1. 4H-SiC (P63mc), Be on Si's site, in its lowest form at each charge: DD-r²SCAN (remark: not checked against measurements) min eig(Pij), elastic dipole tensor, q = -1, EF − E_VBM = 0 (positive for expansion) -2.4 eV, P2 (principal elastic dipole components ordered P1 ≤ P2 ≤ P3, positive = expansive), q = -1, EF = E_VBM -0.4 eV, highest principal component of the elastic dipole tensor, P_max (charge state -1, Fermi level at the valence band maximum, positive for expansion of the host) 3.6 eV